Computed values

BaMg3Ag in P63/mmc, #194 by DFT-r2SCAN → permittivity at 633 nm (ε1) -7.1, permittivity at 633 nm (ε2) 13